We ran TASK on CaV2PdO8 (P-3) and found that its hole mass (harmonic mean over directions) is 4.092 m_e.

When Cd3Zn2S4Te (R3m) is calculated with EV93, the hole mass (harmonic mean over directions) is 0.348 m_e.

When the cesium niobium sulfide CsNbS$_3$ (Amm2) is calculated with PBEsol, the hole mass (harmonic mean over directions) is 0.815 m_e, the shear modulus (Hill average) is 8.71 GPa, the Young's modulus (Hill average) is 22.49 GPa, the Poisson's ratio (Hill average) is 0.291 and the longitudinal speed of sound in a polycrystal is 2.765 km/s.

We ran LDA on GaAl2BAs4 (R3m) and found that its hole mass (harmonic mean over directions) is 0.151 m_e.